Computed values

formula; space group; case; theory; remark; result
C-type yttrium oxide; -; complex formed by a Hf-for-Y substitution and a H interstitial defect, charge state 0, at the Y site with 6 O neighbors at 2.28 Å; DFT (r2SCAN); -; "atoms-in-molecules (AIM) charge of one oxygen atom 0.9 Å from the defect's center -1.42 e; atoms-in-molecules (AIM) charge of one yttrium atom 2.0 Å from the defect's center 2.20 e; atoms-in-molecules (AIM) charge of one oxygen atom 2.4 Å from the defect's center -1.44 e; atoms-in-molecules (AIM) charge of one yttrium atom 2.5 Å from the defect's center 2.20 e; mean Bader charge on 3 O atoms at 2.8 Å from the defect centre -1.45 e; atoms-in-molecules (AIM) charge of one oxygen atom 3.3 Å from the defect's center -1.44 e"
AlSe/ZrS2 bilayer with AlSe in the GaSe structure on top, antiparallel, AbC BaaB stacking; -; stacking listed bottom to top, anions in uppercase, layers strained to a common in-plane lattice constant; rev-vdW-DF2 with spin-orbit coupling; not checked against measurements; "vacuum-aligned VBM (upper-side vacuum as zero, at 0.28 of the Γ-to-K path) -6.029 eV; proportion of the valence-band-edge state localised in layer 1 from the bottom 12 %; proportion of the valence-band-edge state localised in layer 2 from the bottom 88 %; CBM energy at the M point referenced to the top-surface vacuum level -5.403 eV; layer 1 character of the conduction-band minimum (bottom layer = 1) 99 %; layer 2 character of the conduction-band minimum (bottom layer = 1) 1 %"
OH-covered a-SiO2 with 4.1 OH nm⁻²; -; "reaction O-H* + O-GeF3* → (O)2GeF2* + HF (later ligand exchange; following O-H* + GeF4 → O-GeF3* + HF; the grafted Ge is bonded to one O and one OH of the surface), lateral cell area of 1.45 nm²"; transition-state theory on ωB97M-V//r2SCAN+rVV10 with a CCSD(T) cluster correction; "r2SCAN+rVV10 missed its lab check on barriers; one patch of a glass that a learned potential made"; "log₁₀ of the first-order rate constant for barrier crossing at 100 °C, in s⁻¹ -0.7; log₁₀ of the first-order rate constant for barrier crossing at 200 °C, in s⁻¹ 2.1; log₁₀ of the first-order rate constant for barrier crossing at 300 °C, in s⁻¹ 3.9; log₁₀ of the first-order rate constant for barrier crossing at 400 °C, in s⁻¹ 5.2"
WS2; -; recoiling W atom, 2H polytype, bonded to 6 S, 150-atom cell at 0 K, at r2SCAN+rVV10's lattice, kicked along [-1 0.52 0.48 0.11], 36° from pointing at a bonded neighbour, on a line that passes 0.9 Å from the W atom 3.0 Å ahead; r2SCAN molecular dynamics; -; "maximum PKA displacement at a recoil energy of 32.6 eV 3.71 angstrom; maximum PKA displacement at a recoil energy of 35.7 eV 4.21 angstrom"
amorphous InGaZnO4 surface model (OH coverage = 6.9 nm⁻²); -; band of the Ga-O stretch of OH bonded to Ga (one mode per cell) at the reacting site after the step O-SiH2(NEt2)* + H2O → O-SiH2(OH)* + HNEt2 (earlier: SiH2(NEt2)2 binds at O-H and loses NEt2 as HNEt2), A_cell = 1.2 nm²; DFT (PBEsol); "not checked against measurements; one small patch, and a learned potential made the glass; the product may have lower forms"; per-cell infrared absorption intensity for light polarized normal to the surface 11 km/mol
dissociation of [Ba(OH)(H2O)7]⁺ into [Ba(OH)2(H2O)6] and H⁺ in aqueous solution; -; -; ωB97M-V/C-PCM//B3LYP-D4 with no outer waters and a literature proton hydration energy; the same calculation in ωB97M-V/SMD missed its lab check; pKa (25 °C) 14.4
vacant As site close to the coherent, pseudomorphic In0.5Ga0.5As/InP(001) interface; -; depth in In0.5Ga0.5As = 6.6 Å relative to interface 1, first-shell neighbours 2×Ga, 2×In; TASK; "one site in one model; shallow levels aren't counted"; "stable charge state q at E_F = E_V (In0.5Ga0.5As) 1 e; lowest-energy charge state with the Fermi level at the In0.5Ga0.5As CBM -1 e"
Si(NH2)3-NH2 + H3O⁺ acid hydrolysis reaction in water (Si–N cleavage, silicon nitride cluster model); -; no additional explicit waters, 1 M etchant, associative alternative to the lowest path found; ωB97M-V/C-PCM//B3LYP-D4; "this method missed its lab check; with so few waters the barrier may be far off; ωB97M-V's Si-N barriers are far below those from measured etch rates"; activation free energy at 25 °C (largest rise from the reactants or any earlier minimum) 57.9 kJ mol⁻¹
4H-SiC; P63mc; B on Si's site next to a vacancy of C, 4H polytype, charge 0, Cs symmetry, local vibrational mode: the highest of 2, mostly of atoms other than the defect's B, in a phonon gap; DFT (r2SCAN); -; "greater of the fractional contributions to the mode kinetic energy from the 2 C neighbours 1.64 Å away from the B of the defect 0.27; squared amplitude of the normalised mass-weighted eigenvector on a C atom 1.64 Å from the defect B, smaller of 2 such values 0.22; fraction of the mode's kinetic energy on a nearby C atom (larger contribution of 2 such atoms) 0.10; fraction of the mode's kinetic energy on a nearby C atom (smaller contribution of 2 such atoms) 0.06; kinetic energy fraction of the mode localized on a C neighbor at 1.65 Å from the defect B 0.04; fractional contribution of the defect's boron atom to the kinetic energy of the mode 0.03"
reaction of adsorbed H2 with adsorbed F to give adsorbed HF and adsorbed H on Ru(0001) pre-covered with 11.8 F atoms per nm²; -; lateral cell area: 1.02 nm²; RPBE//rev-vdW-DF2; "not checked against measurements; an adsorbed state may be short-lived"; reaction energy E_rxn, non-interacting separate adsorbates -1.06 eV
gas-phase ligand exchange Co(tmeda)Cl2 + SiH2I2 → Co(tmeda)ClI + SiH2ClI; -; tmeda: tetramethylethylenediamine; PW6B95-D3(BJ)//ωB97X-D3(BJ); not checked against measurements; activation enthalpy ΔH‡ at 298 K (quartet pathway, relative to isolated reactants) 31.7 kJ mol⁻¹
β-silicon nitride; -; Re-for-Si substitution, charge +1, spin 1, about Cs symmetry, nucleus: Si with 4 N at 1.73 to 1.76 Å, 3.25 Å from the atom with the most spin, mean of 2 alike; r2SCAN on HSE06 geometries; the isotropic part lacks core polarization; "isotropic ²⁹Si hyperfine parameter A_iso -16.3 MHz; axial component b of the ²⁹Si hyperfine tensor (A∥ = a + 2b) -1.36 MHz"
parallel-oriented InS-on-SnSe2 heterobilayer (GaSe-type InS), AbC-BccB; -; stacking listed bottom to top, anions in uppercase, layers strained to a common in-plane lattice constant; rev-vdW-DF2; "not checked against measurements; sensitive to the choice of valence shells"; "energy relative to AbC AbbA stacking 6.49 meV per unit cell; interlayer separation measured between the facing planes of atoms 3.010 angstrom"
monoclinic HfO2; P21/c; Nb on Hf's site next to Sc on Hf's site, charge -1, spin 1/2, about C1 symmetry, nucleus: Hf with 7 O at 2.05 to 2.26 Å, 3.29 Å from the atom with the most spin; r2SCAN on HSE06 geometries; "hardly checked against measurements for such a metal; the isotropic part lacks core polarization"; "A_iso(¹⁷⁷Hf) 7.30 MHz; dipolar ¹⁷⁷Hf hyperfine coupling constant T (A∥ = a_iso + 2T) 0.26 MHz"
polar orthorhombic (Pca21) ZrO2 with V on 12.5% of the cation sites and N on 6.25% of the anion sites; -; σ = 0, Zr28V4O60N4 SQS (one configuration), lowest path found for P reversal of 32 f.u., no constraint on the path; HSE06 on r2SCAN+rVV10 geometries; "not checked against measurements; the polar phase is strongly distorted; a more distorted form of the stress-free polar phase is lower; its saddle is one of uniform reversal"; ferroelectric switching barrier 23.0 meV per formula unit
monoclinic (P21/c) ZrO2 with Y on 6.25% of the cation sites and V on 6.25% of the cation sites; -; stress-free, one quasi-random Zr28Y2V2O64 cell; DFT (r2SCAN); not checked against measurements; energy relative to the polar orthorhombic Pca2_1 phase -35.6 meV per formula unit